Simulation summary

bare TiN(100) versus amorphous Al2O3 with 7.2 OH per nm², initial uptake of bis(cyclopentadienyl)dihydridomolybdenum after the inhibitor acetic acid (100 Pa; a full layer wherever it stays), precursor at 10 Pa
functional: transition-state theory on rev-vdW-DF2//r²SCAN+rVV10 (no better than guessing on published processes)
remark: this method missed its lab check on sticking probabilities; first steps on ideal surfaces, not a film's selectivity; one patch of a glass that a learned potential made; the slab has a lower form; this approach missed its lab check on selectivity; uptake on Al2O3 is rough; uptake on TiN(100) is rough
log10 of the uptake rate on TiN(100) over that on Al2O3 (150 °C): -0.4